According to PET-OMAD-S (machine-learned potential), AlSc<sub>2</sub>YN<sub>4</sub> [Cm] (ordering with Cm symmetry, 46% of pairs unlike) has a volume per atom of 11 Å^3/atom.
According to r2SCAN, Ba3Zr2TiO9 [P4/mmm] (+1% uniaxial strain along [110], other dimensions held) has a strain energy per atom of 1.084 meV atom⁻¹ and a tension-positive uniaxial stress of 2.968 GPa.